{"formula": "chromium boride (Cr₅B)", "sg": "No. 119", "xc": "r²SCAN", "net magnetic moment [μB/atom]": 0.00}
{"formula": "Ca₄ScO₄N", "sg": "No. 139", "xc": "r2SCANh", "net magnetic moment [μB/atom]": 0.00}